Compound, Space group, System, Method, Result
cubic Na3Sn4Cl12, Im-3, Mössbauer signal from 119Sn nuclei, r2SCAN+rVV10, Sn Mössbauer isomer shift with respect to CaSnO3 or SnO2 3.92 mm/s; quadrupolar splitting for Sn -0.15 mm/s; electric field gradient V_zz at Sn 1.79 ×10²¹ V/m²; η_Q(Sn) 0.00
cubic NiRhPtSn, F-43m, Mössbauer signal from 119Sn nuclei, r2SCAN meta-GGA, Sn Mössbauer isomer shift with respect to CaSnO3 or SnO2 1.22 mm/s; quadrupolar splitting for Sn 0.00 mm/s
BaLa5Sn3, P63/mcm, 119Sn Mössbauer spectrum, r2SCAN meta-GGA, Sn Mössbauer isomer shift with respect to CaSnO3 or SnO2 1.85 mm/s; quadrupolar splitting for Sn 0.33 mm/s; electric field gradient V_zz at Sn -3.57 ×10²¹ V/m²; η_Q(Sn) 0.91
Ni6AlSn, P4/mmm, 119Sn Mössbauer spectrum, r2SCAN meta-GGA, Sn Mössbauer isomer shift with respect to CaSnO3 or SnO2 1.43 mm/s; quadrupolar splitting for Sn -0.26 mm/s; electric field gradient V_zz at Sn 3.19 ×10²¹ V/m²; η_Q(Sn) 0.00
cubic BaCaZrSnO6, F-43m, Mössbauer signal from 119Sn nuclei, r2SCAN meta-GGA, Sn Mössbauer isomer shift with respect to CaSnO3 or SnO2 0.00 mm/s; quadrupolar splitting for Sn 0.00 mm/s
trigonal Sc2Pd3Sn, P-3m1, Mössbauer signal from 119Sn nuclei, r2SCAN meta-GGA, Sn Mössbauer isomer shift with respect to CaSnO3 or SnO2 1.45 mm/s; quadrupolar splitting for Sn -0.05 mm/s; electric field gradient V_zz at Sn 0.55 ×10²¹ V/m²; η_Q(Sn) 0.00
hexagonal BaInSn, P-6m2, Mössbauer signal from 119Sn nuclei, r2SCAN meta-GGA, Sn Mössbauer isomer shift with respect to CaSnO3 or SnO2 1.94 mm/s; quadrupolar splitting for Sn 1.05 mm/s; electric field gradient V_zz at Sn -12.6 ×10²¹ V/m²; η_Q(Sn) 0.00
La2MgSnO6, R-3, 119Sn Mössbauer spectrum, r2SCAN meta-GGA, Sn Mössbauer isomer shift with respect to CaSnO3 or SnO2 0.10 mm/s; quadrupolar splitting for Sn -0.15 mm/s; electric field gradient V_zz at Sn 1.83 ×10²¹ V/m²; η_Q(Sn) 0.00
tetragonal Zr2Cu2Sn, P4/mbm, Mössbauer signal from 119Sn nuclei, r2SCAN meta-GGA, Sn Mössbauer isomer shift with respect to CaSnO3 or SnO2 1.45 mm/s; quadrupolar splitting for Sn -0.16 mm/s; electric field gradient V_zz at Sn 1.95 ×10²¹ V/m²; η_Q(Sn) 0.00
tetragonal PbCdSnBr6, P42nm, Mössbauer signal from 119Sn nuclei, r2SCAN+rVV10, Sn Mössbauer isomer shift with respect to CaSnO3 or SnO2 4.22 mm/s; quadrupolar splitting for Sn 0.18 mm/s; electric field gradient V_zz at Sn -2.14 ×10²¹ V/m²; η_Q(Sn) 0.16
tetragonal NbV5Sn2, P-4m2, Mössbauer signal from 119Sn nuclei, r2SCAN meta-GGA, Sn Mössbauer isomer shift with respect to CaSnO3 or SnO2 1.43 mm/s
triclinic CuSn(NH3)2(OH)6, P-1, Mössbauer signal from 119Sn nuclei, r2SCAN+rVV10, Sn Mössbauer isomer shift with respect to CaSnO3 or SnO2 0.11 mm/s; quadrupolar splitting for Sn -0.49 mm/s; electric field gradient V_zz at Sn 5.74 ×10²¹ V/m²; η_Q(Sn) 0.34
SnP2O7, P21/c, 119Sn Mössbauer spectrum, r2SCAN meta-GGA, Sn Mössbauer isomer shift with respect to CaSnO3 or SnO2 -0.32 mm/s; quadrupolar splitting for Sn 0.05 mm/s; electric field gradient V_zz at Sn -0.57 ×10²¹ V/m²; η_Q(Sn) 0.41
orthorhombic YRuSn2, Cmcm, Mössbauer signal from 119Sn nuclei, r2SCAN meta-GGA, Sn Mössbauer isomer shift with respect to CaSnO3 or SnO2 1.68 mm/s; quadrupolar splitting for Sn -1.29 mm/s; electric field gradient V_zz at Sn 15.4 ×10²¹ V/m²; η_Q(Sn) 0.27
rhombohedral GaSnBr3, R3c, Mössbauer signal from 119Sn nuclei, r2SCAN+rVV10, Sn Mössbauer isomer shift with respect to CaSnO3 or SnO2 3.83 mm/s; quadrupolar splitting for Sn 0.77 mm/s; electric field gradient V_zz at Sn -9.27 ×10²¹ V/m²; η_Q(Sn) 0.00
Rb2SnTeS5, Cmc21, 119Sn Mössbauer spectrum, r2SCAN+rVV10, Sn Mössbauer isomer shift with respect to CaSnO3 or SnO2 1.35 mm/s; quadrupolar splitting for Sn 1.11 mm/s; electric field gradient V_zz at Sn -13.4 ×10²¹ V/m²; η_Q(Sn) 0.12
La8Ga2Sn, C2/m, 119Sn Mössbauer spectrum, r2SCAN meta-GGA, Sn Mössbauer isomer shift with respect to CaSnO3 or SnO2 1.84 mm/s; quadrupolar splitting for Sn 0.35 mm/s; electric field gradient V_zz at Sn -3.80 ×10²¹ V/m²; η_Q(Sn) 0.82
trigonal Cs2Sn(PO4)2, P-3, Mössbauer signal from 119Sn nuclei, r2SCAN meta-GGA, Sn Mössbauer isomer shift with respect to CaSnO3 or SnO2 -0.26 mm/s; quadrupolar splitting for Sn -0.14 mm/s; electric field gradient V_zz at Sn 1.69 ×10²¹ V/m²; η_Q(Sn) 0.00
tetragonal Ni5SnSi, P4/mmm, Mössbauer signal from 119Sn nuclei, r2SCAN meta-GGA, Sn Mössbauer isomer shift with respect to CaSnO3 or SnO2 1.33 mm/s; quadrupolar splitting for Sn 0.17 mm/s; electric field gradient V_zz at Sn -2.06 ×10²¹ V/m²; η_Q(Sn) 0.00
hexagonal Y3Rh2PtSn3, P-62m, Mössbauer signal from 119Sn nuclei, r2SCAN meta-GGA, Sn Mössbauer isomer shift with respect to CaSnO3 or SnO2 1.68 mm/s; quadrupolar splitting for Sn 1.03 mm/s; electric field gradient V_zz at Sn -12.4 ×10²¹ V/m²; η_Q(Sn) 0.01
tetragonal Nb2OsPtSn2, I-42d, Mössbauer signal from 119Sn nuclei, r2SCAN meta-GGA, Sn Mössbauer isomer shift with respect to CaSnO3 or SnO2 1.39 mm/s; quadrupolar splitting for Sn 0.36 mm/s; electric field gradient V_zz at Sn -3.96 ×10²¹ V/m²; η_Q(Sn) 0.82
In6SnBi, P4/mmm, 119Sn Mössbauer spectrum, r2SCAN meta-GGA, Sn Mössbauer isomer shift with respect to CaSnO3 or SnO2 2.81 mm/s; quadrupolar splitting for Sn 0.25 mm/s; electric field gradient V_zz at Sn -3.03 ×10²¹ V/m²; η_Q(Sn) 0.00
Nb12Ga3Sn, Pmmm, 119Sn Mössbauer spectrum, r2SCAN meta-GGA, Sn Mössbauer isomer shift with respect to CaSnO3 or SnO2 1.42 mm/s; quadrupolar splitting for Sn -0.23 mm/s; electric field gradient V_zz at Sn 2.53 ×10²¹ V/m²; η_Q(Sn) 0.69
hexagonal CaRh6Sn3Si, P-6m2, Mössbauer signal from 119Sn nuclei, r2SCAN meta-GGA, Sn Mössbauer isomer shift with respect to CaSnO3 or SnO2 1.66 mm/s; quadrupolar splitting for Sn -1.13 mm/s; electric field gradient V_zz at Sn 12.8 ×10²¹ V/m²; η_Q(Sn) 0.62